First-principles data

Calculations on an O atom (bonded to 3 In; 3.80 Å from the defect) at an O vacancy (charge +2; the missing O was bonded to 3 In and 1 Zn; nearest metals In at 2.2 Å, In at 2.2 Å, In at 2.4 Å, Zn at 2.9 Å and In at 3.6 Å) in amorphous In-Ga-Zn oxide (In:Ga:Zn = 2:1:1) with HSE06 on r2SCAN geometries (remark: such values missed their lab check; a learned potential made the glass; includes a lasting rearrangement of the glass) yield an oxygen-17 quadrupolar coupling C_Q of 3.17 MHz.
Calculations on an O atom (bonded to 2 In and 1 Ga at 1.82 to 2.15 Å) in a-InGaZnO₄ (low density, 5.24 g/cc) (quenched sample no. 4, free of defects) with r2SCAN with semicore states (remark: such values missed their lab check; a learned potential made the glass) yield an oxygen-17 quadrupolar coupling C_Q of 5.15 MHz.
With r²SCAN, we obtain for an O atom (bonded to 2 Ga and 1 Zn; 2.57 Å from the defect) at an O vacancy holding one H (charge -1; as H on metal; the missing O was bonded to 1 In, 2 Ga and 1 Zn; nearest metals Zn at 1.5 Å, Ga at 1.8 Å, Ga at 2.1 Å, Zn at 2.6 Å and In at 3.6 Å) in In-Ga-Zn oxide (amorphous, 2:3:1 metal atomic ratio) (remark: such values missed their lab check; a learned potential made the glass; metals trap two of the electrons, and in HSE06 such forms are almost never as stable as charge +1; the sign means little, as η is near 1) an oxygen-17 quadrupolar coupling C_Q of 3.16 MHz and an EFG asymmetry parameter η of 1.
With r2SCAN with semicore states, we obtain for an O atom (bonded to 3 In at 2.06 to 2.08 Å) in non-crystalline In₂O₃ (quenched sample no. 2, free of defects) (remark: such values missed their lab check; a learned potential made the glass) an oxygen-17 quadrupolar coupling C_Q of 5.02 MHz.
With HSE06 on r2SCAN geometries, we obtain for an O atom (bonded to 1 In, 1 Ga and 1 Zn; 3.80 Å from the defect) at interstitial H (charge -1; as a hydroxyl; nearest metals Ga at 2.4 Å, In at 2.6 Å, In at 2.6 Å, In at 2.6 Å and In at 2.9 Å) in In-Ga-Zn oxide (amorphous, 2:2:1 metal atomic ratio) (remark: such values missed their lab check; a learned potential made the glass; it may ionize in a larger cell; metals trap two of the electrons, and in HSE06 such forms are almost never as stable as charge +1) an oxygen-17 quadrupolar coupling C_Q of 6.21 MHz.
Calculations on an O atom (bonded to 4 In; 2.65 Å from the defect) at an O vacancy holding two H (charge +2; as one H on metal and a hydroxyl; the missing O was bonded to 3 In and 1 Ga; nearest metals In at 2.2 Å, In at 2.2 Å, In at 2.3 Å, Ga at 2.4 Å and In at 3.1 Å) in In-Ga-Zn oxide (amorphous, 4:1:1 metal atomic ratio) with r²SCAN (remark: such values missed their lab check; a learned potential made the glass) yield an oxygen-17 quadrupolar coupling C_Q of 2.95 MHz and an EFG asymmetry parameter η of 0.69.